α-GaN, point defect Li$_\text{Ga}$, charge 0, Cs but nearly C3v symmetry, local vibrational mode: the 2nd highest of 5, mainly a stretch of N-Li, in a phonon gap / r²SCAN (remark: its lab check passed, but had no case like this) / harmonic vibrational wavenumber: 448 cm⁻¹ / harmonic mode frequency ω (defect Li as ⁶Li instead of ⁷Li): 456 cm⁻¹ / mode wavenumber in the harmonic approximation (one N 2.10 Å from the defect's Li labelled as ¹⁵N rather than ¹⁴N): 440 cm⁻¹
H-terminated Si(100)-(2×1) (one H per dimer atom), band of the Si-H stretch of SiH bonded to three Si (2 modes per cell) at the reacting site after the step Si-H* + RuCp2 → Si-Ru(C5H5)* + CpH, computational cell 1.2 nm² in area / GGA-PBEsol (remark: the product may have lower forms) / intensity-weighted mean harmonic frequency: 2071 cm⁻¹
β-Si3N4(10-10) with 4.5 NH2 and 4.5 NH per nm², band of the N-H stretch of NH bonded to two Si (6 modes per cell), 1.3 nm² cell / HSE06-D3(BJ) (remark: such values missed their lab check in r2SCAN+rVV10) / intensity-weighted mean harmonic frequency: 3573 cm⁻¹
monoclinic HfO2 (P21/c), C on O's site next to Sn on Hf's site, charge +2, at a 3-fold site of O, C1 symmetry, local vibrational mode: the highest of 3 / HSE06 at r2SCAN's lattice (remark: its lab check passed, but had no case like this) / harmonic vibrational wavenumber: 1148 cm⁻¹
corundum (Al$_{2}$O$_{3}$), H$_\text{i}$–Zr$_\text{Al}$ pair, charge 0, C3 symmetry, local vibrational mode: the 2nd highest of 2, 2-fold degenerate / RPBE at r2SCAN's lattice / harmonic vibrational wavenumber: 1158 cm⁻¹
amorphous SiO$_{2}$ slab bearing 4.1 OH per square nanometer of surface, band of the wag of CH2 bonded to C and N (mixed with the umbrella of CH3 bonded to C; 3 modes per cell) at the reacting site after the step O-H* + Hf(NEtMe)4 → O-Hf(NEtMe)3* + HNEtMe, computational cell 1.5 nm² in area / rev-vdW-DF2 (remark: such values missed their lab check in r2SCAN+rVV10; one small patch, and a learned potential made the glass; the product may have lower forms) / intensity-weighted mean harmonic frequency: 1329 cm⁻¹
gaseous InHI⁻, singlet, anion of: hydridoiodoindium / ωB97X-D3(BJ) / harmonic vibrational frequency of mode 1 of 3 (ascending order): 135 cm⁻¹ / harmonic vibrational frequency of mode 2 of 3 (ascending order): 469 cm⁻¹ / harmonic vibrational frequency of mode 3 of 3 (ascending order): 1299 cm⁻¹
Ge(110) with adsorbed H covering the rest of the surface, band of the bend of GeH bonded to three Ge (4 modes per cell) at the reacting site after the step SiH3CH3(g) → SiH2CH3* + H* (at two bonded surface atoms (bare Ge and bare Ge)), computational cell 1.4 nm² in area / r2SCAN+rVV10 (remark: the product may have lower forms) / intensity-weighted mean harmonic frequency: 580 cm⁻¹ / ω$_{harm}$ (D in place of H): 415 cm⁻¹
4H-SiC (P63mc), B on Si's site next to F on C's site, 4H polytype, charge +2, Cs symmetry, local vibrational mode: the 2nd highest of 2, mostly of atoms other than the defect's B and F, in a phonon gap / RPBE at r2SCAN's lattice (remark: its lab check passed, but had no case like this) / harmonic vibrational wavenumber: 684 cm⁻¹
clean (110) surface of molybdenum, band of the Ti-Cl stretch of Cl bonded to Mo and Ti (one mode per cell) at the reacting site after the step TiCl4 → TiCl3* + Cl*, computational cell 1.1 nm² in area / r2SCAN+rVV10 (remark: such values missed their lab check in r2SCAN+rVV10; the product may have lower forms) / ω$_{harm}$: 361 cm⁻¹
InGaZnO4 (P2/m), Si on Ga's site next to interstitial O, Ga and Zn ordered in rows, charge -1, C1 symmetry, local vibrational mode: the highest of 4 / RPBE at r2SCAN's lattice (remark: its lab check passed, but had no case like this) / harmonic vibrational wavenumber: 909 cm⁻¹
gaseous GeH2Br⁺, singlet, cation of: bromogermyl radical / ωB97X-D3(BJ) / harmonic vibrational frequency of mode 1 of 6 (ascending order): 394 cm⁻¹ / harmonic vibrational frequency of mode 2 of 6 (ascending order): 550 cm⁻¹ / harmonic vibrational frequency of mode 3 of 6 (ascending order): 651 cm⁻¹ / harmonic vibrational frequency of mode 4 of 6 (ascending order): 842 cm⁻¹ / harmonic vibrational frequency of mode 5 of 6 (ascending order): 2253 cm⁻¹ / harmonic vibrational frequency of mode 6 of 6 (ascending order): 2296 cm⁻¹